Formula, System, Theory, Remark, Energy of the transition state relative to the gas-phase reactant [eV]
surface reaction HCOOH_ads → HCOO_ads + H_ads on Mo(110) with 7.1 × 10¹⁴ cm⁻² of preadsorbed F, 1.12 nm² cell, optB88-vdW//rev-vdW-DF2, "the same calculation in rev-vdW-DF2 missed its lab check on clean surfaces' barriers; the layer rearranges into a higher form than its reference, and a lower one may exist; any barrier to entering the layer is left out; further bonds break past the saddle", -0.55